DFT results

- Rb3Zn2NiF9 (P-3m1): r²SCAN+U in-plane (ab) electron effective mass 4.9 m₀
- Ag<sub>3</sub>TaF<sub>8</sub> (C222, No. 21): r²SCAN+rVV10 electron effective mass along b 0.64 m₀, electron effective mass along a 0.88 m₀, m<sub>e</sub>* along c 1.1 m₀